{"compound": "ZnInAsTe", "space_group": "R3m", "system": "Mg on In's site, in the growth that favours it most", "method": "r2SCAN+rVV10 with HSE06 band edges", "E_form (EF at midgap) [eV]": 0.52}
{"compound": "pseudowollastonite (CaSiO3)", "space_group": "C2/c", "system": "La on Ca's site, site 4a at 0 0 0, in the growth that favours it most", "method": "r2SCAN with HSE06 band edges", "remark": "further charges may be stable", "E_form (EF at midgap) [eV]": -0.83}